When SbNbO4 (Pna21) is measured, the band gap is 3.12 eV (powder). Calculations on stibiocolumbite (SbNbO₄) with HSE06@PBE yield a calculated E_g (direct) of 4.155 eV.